Simulation summary

crystal; symmetry; functional; result
La6SbAs3Se2; C2/m, No. 12; r²SCAN+rVV10; "states at the Fermi level per eV per atom of its element (La 5d) 0.48; states at the Fermi level per eV per atom of its element (La 4f) 0.076; states at the Fermi level per eV per atom of its element (Sb 5s) 0.002; states at the Fermi level per eV per atom of its element (Sb 5p) 0.10; states at the Fermi level per eV per atom of its element (As 4s) 0.001; states at the Fermi level per eV per atom of its element (As 4p) 0.062"
VCr4Al; F-43m, No. 216; DFT (r2SCAN); "states at the Fermi level per eV per atom of its element (V 3d) 0.21; states at the Fermi level per eV per atom of its element (Cr 3d) 0.51; states at the Fermi level per eV per atom of its element (Al 3p) 0.046"
MnCoSn4; I422, No. 97; DFT (r2SCAN); "states at the Fermi level per eV per atom of its element (Mn 3d) 0.36; states at the Fermi level per eV per atom of its element (Co 3d) 0.41; states at the Fermi level per eV per atom of its element (Sn 5s) 0.053; states at the Fermi level per eV per atom of its element (Sn 5p) 0.12"
TiCo4Ga3; I4/mmm, No. 139; DFT (r2SCAN); "states at the Fermi level per eV per atom of its element (Ti 3d) 0.34; states at the Fermi level per eV per atom of its element (Co 3d) 0.33; states at the Fermi level per eV per atom of its element (Ga 4s) 0.017; states at the Fermi level per eV per atom of its element (Ga 4p) 0.12"
Ba4AuZn; P4/mmm; r²SCAN+rVV10; "states at the Fermi level per eV per atom of its element (Ba 5d) 1.00; states at the Fermi level per eV per atom of its element (Au 5d) 0.068; states at the Fermi level per eV per atom of its element (Zn 3d) 0.008"
Rh4CuGa3; Pmmm, No. 47; DFT (r2SCAN); "states at the Fermi level per eV per atom of its element (Rh 4d) 0.62; states at the Fermi level per eV per atom of its element (Cu 3d) 0.48; states at the Fermi level per eV per atom of its element (Ga 4s) 0.017; states at the Fermi level per eV per atom of its element (Ga 4p) 0.091"
Y3PtAgAuIn3; P-6, No. 174; DFT (r2SCAN); "states at the Fermi level per eV per atom of its element (Y 4d) 0.48; states at the Fermi level per eV per atom of its element (Pt 5d) 0.13; states at the Fermi level per eV per atom of its element (Ag 4d) 0.036; states at the Fermi level per eV per atom of its element (Au 5d) 0.056; states at the Fermi level per eV per atom of its element (In 5s) 0.029; states at the Fermi level per eV per atom of its element (In 5p) 0.28"
MgHf3Co8; P3m1, No. 156; DFT (r2SCAN); "states at the Fermi level per eV per atom of its element (Hf 5d) 0.65; states at the Fermi level per eV per atom of its element (Co 3d) 1.12"
AgAl5; P4/mmm, No. 123; DFT (r2SCAN); "states at the Fermi level per eV per atom of its element (Ag 4d) 0.067; states at the Fermi level per eV per atom of its element (Al 3p) 0.24"
HfTiCu2Sn4; P4mm, No. 99; DFT (r2SCAN); "states at the Fermi level per eV per atom of its element (Hf 5d) 0.98; states at the Fermi level per eV per atom of its element (Ti 3d) 1.70; states at the Fermi level per eV per atom of its element (Cu 3d) 0.12; states at the Fermi level per eV per atom of its element (Sn 5s) 0.036; states at the Fermi level per eV per atom of its element (Sn 5p) 0.27"
MgZr4C3; R-3m, No. 166; DFT (r2SCAN); "states at the Fermi level per eV per atom of its element (Zr 4d) 0.43; states at the Fermi level per eV per atom of its element (C 2p) 0.058"
SrPt5Si2; Immm, No. 71; DFT (r2SCAN); "states at the Fermi level per eV per atom of its element (Sr 4d) 0.39; states at the Fermi level per eV per atom of its element (Pt 5d) 0.21; states at the Fermi level per eV per atom of its element (Si 3p) 0.31"
RhIn3; P42/mnm, No. 136; DFT (r2SCAN); "states at the Fermi level per eV per atom of its element (Rh 4d) 0.23; states at the Fermi level per eV per atom of its element (In 5s) 0.027; states at the Fermi level per eV per atom of its element (In 5p) 0.15"
Y2Co3Al14; P63/mmc; DFT (r2SCAN); "states at the Fermi level per eV per atom of its element (Y 4d) 0.82; states at the Fermi level per eV per atom of its element (Co 3d) 0.56; states at the Fermi level per eV per atom of its element (Al 3p) 0.17"
Ca6AuBi5; Cmmm, No. 65; r²SCAN+rVV10; "states at the Fermi level per eV per atom of its element (Ca 3d) 0.19; states at the Fermi level per eV per atom of its element (Au 5d) 0.019; states at the Fermi level per eV per atom of its element (Bi 6s) 0.018; states at the Fermi level per eV per atom of its element (Bi 6p) 0.67"
Co2TaTe6; C2/m; r²SCAN+rVV10; "states at the Fermi level per eV per atom of its element (Co 3d) 0.26; states at the Fermi level per eV per atom of its element (Ta 5d) 0.14; states at the Fermi level per eV per atom of its element (Te 5s) 0.004; states at the Fermi level per eV per atom of its element (Te 5p) 0.20"
Yb2Ni21B6; Fm-3m, No. 225; DFT (r2SCAN); "states at the Fermi level per eV per atom of its element (Yb 5d) 0.20; states at the Fermi level per eV per atom of its element (Yb 4f) 4.12; states at the Fermi level per eV per atom of its element (Ni 3d) 0.64; states at the Fermi level per eV per atom of its element (B 2p) 0.17"
Ca3Rh2Ag; P4/mmm, No. 123; DFT (r2SCAN); "states at the Fermi level per eV per atom of its element (Ca 3d) 0.21; states at the Fermi level per eV per atom of its element (Rh 4d) 0.42; states at the Fermi level per eV per atom of its element (Ag 4d) 0.023"
Ni2PdGa3; P4/mmm, No. 123; DFT (r2SCAN); "states at the Fermi level per eV per atom of its element (Ni 3d) 0.49; states at the Fermi level per eV per atom of its element (Pd 4d) 0.25; states at the Fermi level per eV per atom of its element (Ga 4s) 0.060; states at the Fermi level per eV per atom of its element (Ga 4p) 0.25"
Sc4AuSiN; Cmcm, No. 63; DFT (r2SCAN); "states at the Fermi level per eV per atom of its element (Sc 3d) 0.57; states at the Fermi level per eV per atom of its element (Au 5d) 0.061; states at the Fermi level per eV per atom of its element (Si 3p) 0.13; states at the Fermi level per eV per atom of its element (N 2p) 0.028"
TiTa; P21/m, No. 11; DFT (r2SCAN); "states at the Fermi level per eV per atom of its element (Ti 3d) 1.07; states at the Fermi level per eV per atom of its element (Ta 5d) 0.84"
Mg4In5Al; P4/m; DFT (r2SCAN); "states at the Fermi level per eV per atom of its element (In 5s) 0.13; states at the Fermi level per eV per atom of its element (In 5p) 0.37; states at the Fermi level per eV per atom of its element (Al 3p) 0.39"
Ca2IrPdP2; Pmc21, No. 26; DFT (r2SCAN); "states at the Fermi level per eV per atom of its element (Ca 3d) 0.28; states at the Fermi level per eV per atom of its element (Ir 5d) 1.17; states at the Fermi level per eV per atom of its element (Pd 4d) 0.26; states at the Fermi level per eV per atom of its element (P 3p) 0.66"
Sr2YAu4Ga3; P-4m2, No. 115; DFT (r2SCAN); "states at the Fermi level per eV per atom of its element (Sr 4d) 0.44; states at the Fermi level per eV per atom of its element (Y 4d) 0.71; states at the Fermi level per eV per atom of its element (Au 5d) 0.090; states at the Fermi level per eV per atom of its element (Ga 4s) 0.057; states at the Fermi level per eV per atom of its element (Ga 4p) 0.55"
Sr2Pd5In4; Fmmm, No. 69; DFT (r2SCAN); "states at the Fermi level per eV per atom of its element (Sr 4d) 0.24; states at the Fermi level per eV per atom of its element (Pd 4d) 0.22; states at the Fermi level per eV per atom of its element (In 5s) 0.051; states at the Fermi level per eV per atom of its element (In 5p) 0.44"
TiPt2Cu; Pmmn, No. 59; DFT (r2SCAN); "states at the Fermi level per eV per atom of its element (Ti 3d) 0.74; states at the Fermi level per eV per atom of its element (Pt 5d) 0.18; states at the Fermi level per eV per atom of its element (Cu 3d) 0.11"
HfTi2InB; P4/mmm; DFT (r2SCAN); "states at the Fermi level per eV per atom of its element (Hf 5d) 0.32; states at the Fermi level per eV per atom of its element (Ti 3d) 0.47; states at the Fermi level per eV per atom of its element (In 5s) 0.00; states at the Fermi level per eV per atom of its element (In 5p) 0.008; states at the Fermi level per eV per atom of its element (B 2p) 0.032"
Sc4ZrAu5; Pmmm, No. 47; DFT (r2SCAN); "states at the Fermi level per eV per atom of its element (Sc 3d) 0.68; states at the Fermi level per eV per atom of its element (Zr 4d) 0.97; states at the Fermi level per eV per atom of its element (Au 5d) 0.088"
Ca2In3Sn; Pmm2, No. 25; DFT (r2SCAN); "states at the Fermi level per eV per atom of its element (Ca 3d) 0.42; states at the Fermi level per eV per atom of its element (In 5s) 0.086; states at the Fermi level per eV per atom of its element (In 5p) 0.36; states at the Fermi level per eV per atom of its element (Sn 5s) 0.070; states at the Fermi level per eV per atom of its element (Sn 5p) 0.37"
V3AsN; Cmcm, No. 63; DFT (r2SCAN); "states at the Fermi level per eV per atom of its element (V 3d) 0.91; states at the Fermi level per eV per atom of its element (As 4s) 0.008; states at the Fermi level per eV per atom of its element (As 4p) 0.098; states at the Fermi level per eV per atom of its element (N 2p) 0.061"
La3Mg3IrPd2; P-62m, No. 189; DFT (r2SCAN); "states at the Fermi level per eV per atom of its element (La 5d) 1.10; states at the Fermi level per eV per atom of its element (La 4f) 0.13; states at the Fermi level per eV per atom of its element (Ir 5d) 0.38; states at the Fermi level per eV per atom of its element (Pd 4d) 0.098"
La3Ag2Zn2Si4; Immm, No. 71; DFT (r2SCAN); "states at the Fermi level per eV per atom of its element (La 5d) 0.86; states at the Fermi level per eV per atom of its element (La 4f) 0.066; states at the Fermi level per eV per atom of its element (Ag 4d) 0.073; states at the Fermi level per eV per atom of its element (Zn 3d) 0.014; states at the Fermi level per eV per atom of its element (Si 3p) 0.23"